HSE predicts that CuGe4S2Se3 (R3m, no. 160) has an average volume per atom of 22.0 Å3/atom.
GGA-PBEsol predicts that Y5ScN6 (yttrium scandium nitride) (C2/m, no. 12) (remark: without LO-TO splitting) has a highest Γ-point phonon frequency of 574 1/cm.
HSE gives NbRuAs (niobium ruthenium arsenide) (F-43m, no. 216) a compression modulus of 212 GPa.
GGA-PBEsol gives CsSrInCl6 (cesium strontium indium chloride) (P312, no. 149) a compression modulus of 13 GPa.
LDA (VWN) gives ordered Na0.5Li0.5VS2 (P-3m1, no. 164) (cell parameters taken from NaLiTa2S4) a calculated band gap of 0.22 eV.
rSCAN gives Cs2AuI (Fm-3m) an average volume per atom of 44.7 Å3/atom.
GGA-PBEsol gives MgCd2Zn2Se5 (Imm2) a me* of 0.10 m₀.
r²SCAN gives RbAsS2 (Cc) (+1% biaxial strain in the (010) plane) a strain-induced change in total energy of 0.783 meV/atom and an average in-plane stress (tensile positive) of 0.380 GPa.
PBEsol+SOC predicts that Cr2MoVN4 (chromium molybdenum vanadium nitride) (P3m1, no. 156) has an electronic density of states near the Fermi level (within about 0.2 eV) of 0.558 states/eV per atom.
GGA-PBEsol gives the Pd-Cu-In compound Pd2CuIn (P4/mmm, no. 123) (cell parameters taken from Ag2CuIn) a calculated band gap of 0.00 eV.
r²SCAN predicts that Cu2ScAlSe4 (copper scandium aluminum selenide) (I-42m, no. 121) ((001) plane strained biaxially by +1.5%) has an average volume per atom of 23.0 Å3/atom.
PET-MAD-S 1.6 (machine-learned potential) predicts that SnPbAuBr7 (tin lead gold bromide) (P1, no. 1) has a compression modulus of 14 GPa.